Computed values

Calculations on the reaction Ge-Se + HF → Ge-F + H-Se of one molecule with one Ge-Se bond in GeSe2 in the amorphous state (attack at the Ge of one GeSe4 unit, 2.37 Å bond taken as typical, leaving Se shared by 2 Ge with a bridging angle of 98°) with transition-state theory on r²SCAN+rVV10 (remark: not checked against measurements; a learned potential made the glass; the highest of 2 saddles; no tunnelling or back reaction) yield a log10 of the pre-exponential factor in s⁻¹ at 25 °C, including the zero-point contribution of 13.9, a decadic logarithm of the rate coefficient in s⁻¹ for a molecule in the site neighbouring the bond at 400 °C of 2.5, a decadic logarithm of the rate in s⁻¹, normalised per bond, with the dissolved molecules in equilibrium with 1 bar of gas at 400 °C of -0.9, a log10 of the pre-exponential factor in s⁻¹ at 400 °C, including the zero-point contribution of 13.0, a decadic logarithm of the rate coefficient in s⁻¹ for a molecule in the site neighbouring the bond at 900 °C of 6.6 and a decadic logarithm of the rate in s⁻¹, normalised per bond, with the dissolved molecules in equilibrium with 1 bar of gas at 900 °C of 2.1.